Calculated properties

O vacancy in the vicinity of the a-InGa3Zn2O8/a-HfO2 interface, 2.0 Å from interface 2 in a-HfO2, coordinated by 3 Hf / HSE06 (remark: one site in one model; one charge is only metastable; not converged with the cell's size; a lower structure may be missing; this method missed its lab check) / (+2/+1) charge transition level above the a-InGa3Zn2O8 VBM 3.91 eV / (+2/+1) charge transition level below the CBM of amorphous InGa3Zn2O8 -1.05 eV / (+2/+1) charge transition level above the a-HfO2 VBM 3.83 eV / (+2/+1) charge transition level below the CBM of amorphous HfO2 1.72 eV
cubic titanium nitride (TiN) [Fm-3m], I_{i} migration, at rest I takes a site of N and pushes that atom out, at the highest saddle for diffusion in three dimensions, I next to 3 N and 3 Ti, host N/Ti displaced off the lattice sites / r2SCAN / energy ħω of the lower of the two I modes transverse to the diffusion path (frozen lattice) 25 meV / higher I vibrational frequency ħω normal to the jump path in a rigid host lattice 32 meV
free-standing HfO2 slab (parent phase: polar orthorhombic Pca21, orientation: (001), cation layers: 6), polar axis ∥ c, 1 × (O → N at the P+ surface, O → F at the P− surface)/26 Å² / r2SCAN+rVV10 (remark: not checked against measurements) / surface stress fxx (x along the 5.01 Å cell edge, tensile > 0) 0.10 N/m / surface stress perpendicular to the 5.01 Å cell edge (tensile positive) -1.87 N/m / absolute value of the shear surface stress τxy with x parallel to the 5.01 Å lattice vector 0.87 N/m
In-Ga-O in the amorphous phase (In:Ga at. ratio 1:5), O atom (bonded to 2 In and 1 Ga at 1.79 to 2.13 Å), defect-free quenched configuration #2 / HSE06 on r2SCAN geometries (remark: such values missed their lab check; a learned potential made the glass) / ¹⁷O quadrupole coupling constant (C_Q) 5.13 MHz
the gas-phase reaction TaF3(OH)2 → TaF3(OH) + OH / a collision-limit estimate on CCSD(T)//PBE0-D3(BJ) (remark: not checked against measurements) / log10 of an upper bound on the high-pressure rate constant in s⁻¹ at 200 °C -35.1 / log10 of an upper bound on the high-pressure rate constant in s⁻¹ at 300 °C -25.7 / log10 of an upper bound on the high-pressure rate constant in s⁻¹ at 400 °C -19.2
(110) facet of CoSi2, Co/Si-terminated, with adsorbed Co atoms, surface cell area 1.21 nm² / RPBE//rev-vdW-DF2 (remark: not checked against measurements; lies above a mixture of thinner and denser layers in rev-vdW-DF2; may be far too high, as forms that rebuild the surface were set aside) / ΔEf per adsorbate at 17.3 nm^-2 vs. Co(s), mean 0.17 eV
cubic gallium phosphide, La_{Ga} defect, 1e20 neutral defects per cm³ at 300 K, in the relaxation time approximation / PBEsol (partly with r2SCAN force constants) + T-matrix and Boltzmann transport (remark: the same calculation in r2SCAN missed its lab check; from a small supercell, whose images affect the defect strongly; rough, as an atom is too loosely held to be harmonic) / upper cutoff frequency for 50% of the cumulative phonon thermal conductivity 2.2 THz / phonon MFP Λ at κ_cum/κL = 50% 110 nm
NH2NH on Ru(0001) with 6.9 preadsorbed Cl atoms per nm², surface cell area 1.02 nm² / RPBE//rev-vdW-DF2 (remark: the same calculation in rev-vdW-DF2 missed its lab check on clean surfaces) / E_f (vs. NH3(g), H2(g)) 1.96 eV / ΔΔE_ads vs. clean surface (positive = weaker binding) 0.87 eV
amorphous Ta2O5 surface bearing 4.7 OH groups per nm², reaction O-H* + MoOCl4 → O-MoOCl3* + HCl, 1.27 nm² supercell / ωB97M-V//r2SCAN+rVV10 (remark: not checked against measurements; one patch of a glass that a learned potential made; other bonds change too; the slab has a lower form) / reaction energy from the separated reactants to the adsorbed products -1.91 eV / E(separated products) − E(separated reactants) -1.50 eV / E_des of the gaseous product 0.42 eV
an isolated pair of neutral Ar and Sr atoms, lowest electronic state found, positive if the Sr end is positive / scalar-relativistic r2SCAN / dipole moment μ at an interatomic distance of 1.2 Å -0.62 D / dipole moment μ at an interatomic distance of 1.3 Å -0.86 D / dipole moment μ at an interatomic distance of 1.4 Å -0.21 D / dipole moment μ at an interatomic distance of 1.5 Å 0.08 D / dipole moment μ at an interatomic distance of 1.6 Å 0.06 D / dipole moment μ at an interatomic distance of 1.8 Å -0.59 D
two H sitting in one O vacancy of amorphous In-Ga oxide having In:Ga = 1:1 / HSE06 (relaxed in HSE06) (remark: a learned potential made the glass; not checked against measurements) / site-to-site standard deviation of the lowest single-hop barrier from two metal-bound H atoms to one metal-bound H and a hydroxyl group in charge state 0 0.14 eV / site-to-site variation (standard deviation) of the lowest single-step migration energy, H moving among metals at charge 0 0.57 eV
F on O's site in amorphous In-Ga-Zn oxide (In:Ga:Zn = 1:1:2), at an O site originally bonded to In at 2.04 Å, Zn at 2.07 Å, Zn at 2.10 Å, In at 2.17 Å, Fermi level at the conduction band minimum, against ½F2 and ½O2 / HISS (remark: a learned potential made the glass; not checked against measurements; one site in one model) / E_form, charge state +1 -0.46 eV / E_form, charge state -1 -0.78 eV
HfF4 adsorbed on bare Co(0001), coverage 1.19 per nm², intact / r2SCAN+rVV10 / Bader net charge on the adsorbed molecule or its fragments -0.25 e / work function change upon adsorption 0.72 eV / magnitude of the net Hirshfeld spin moment on the adsorbate 0.10 μB
cubic gallium antimonide (GaSb) [F-43m], extrinsic stacking fault (ESF) on (111) / PBEsol on r2SCAN geometries (remark: not checked against measurements) / planar fault energy 42.8 mJ/m²
vacant O site near the interface of SiO2 on Si3N4, 1.4 Å from interface 2 in a-SiO2, coordinated by 2 Si / HSE06 (remark: one site in one model; a metastable level; the defect moves or rebonds away from this site; this method missed its lab check) / (+1/0) charge transition level above the a-Si3N4 VBM 0.10 eV / (+1/0) charge transition level below the CBM of amorphous Si3N4 4.35 eV / (+1/0) charge transition level above the a-SiO2 VBM 2.43 eV / (+1/0) charge transition level below the CBM of amorphous SiO2 5.04 eV
amorphous Al2O3 with 7.2 OH per nm², reaction [C2H3O2]* + Mo(CO)6 → [C2H3O2]Mo(CO)5* + CO at a full inhibitor layer of acetic acid (bound by AcOH + OH* → C2H3O2* + H2O; 5.4 per nm²), less one molecule per cell,, 1.11 nm² cell, gas at 10 Pa / transition-state theory on r2SCAN+rVV10 (remark: not checked against measurements; one patch of a glass that a learned potential made; the reference layer relaxed to a lower form; the slab has a lower form; with estimated vibrations) / Arrhenius parameter Ea for the rate constant from the adsorbed state at 250 °C 1.23 eV / log10 of the prefactor of the reaction from the adsorbed state in s⁻¹ at 250 °C 12.2 / base-10 logarithm of the unimolecular rate constant from the adsorbed state in s⁻¹ at 250 °C 0.4 / log10 of the rate constant of the reverse reaction in s⁻¹ at 250 °C 8.8 / log10 of the reaction probability per impingement at T = 250 °C -10.0